Simulation summary

compound & symmetry & functional & g(EF) [per eV per atom] \\
\hline
CoNi2InC & P4/mmm, No. 123 & r²SCAN & 0.43 \\
TiCoIn & Cmcm & r²SCAN & 0.38 \\
SrAg2Au10 & Fmmm, No. 69 & r²SCAN & 0.22 \\
Ca5Au2Sn & I4/mcm, No. 140 & r²SCAN & 0.50 \\
Li2Au2GaGe & P-6m2, No. 187 & r²SCAN & 0.24 \\
CaLaPt & P4/mmm, No. 123 & r²SCAN & 0.69 \\
Ti2NbMo3 & Cmmm & r²SCAN & 1.38 \\
Y2PtZn3 & Pmm2 & r²SCAN & 0.55 \\
Rb3Tl2S4 & C2/c, No. 15 & r2SCAN+rVV10 & 0.38 \\
EuBiVO5 & P-1, No. 2 & r²SCAN & 0.42 \\
TiNb3N4 & Pm-3m, No. 221 & r²SCAN & 0.46 \\
LaY4Al2 & R-3m, No. 166 & r²SCAN & 0.77 \\
TaRhAu2 & Pmma, No. 51 & r²SCAN & 0.29 \\
Cu3GeF8 & C222, No. 21 & r2SCAN+U & 0.45 \\
NpCr2Si2C & P4/mmm & r²SCAN & 0.35 \\
CaYAgSn & F-43m, No. 216 & r²SCAN & 0.39 \\
Mg6Rh5Cu & Immm, No. 71 & r²SCAN & 0.39 \\
LaSnO & P4/nmm, No. 129 & r²SCAN & 0.21 \\
Fe3NiRh4 & Pmmm, No. 47 & r²SCAN & 0.63 \\
Np4Ru7Ge6 & Im-3m, No. 229 & r²SCAN & 0.50 \\
YFe4P12 & Im-3 & r²SCAN & 0.37 \\
Sc2AgZn3 & Fmmm, No. 69 & r²SCAN & 0.51 \\
Ba2CuHfS5 & Cmc21 & r2SCAN+rVV10 & 0.36 \\
Ca2Ag3Ge & Fmmm, No. 69 & r²SCAN & 0.36 \\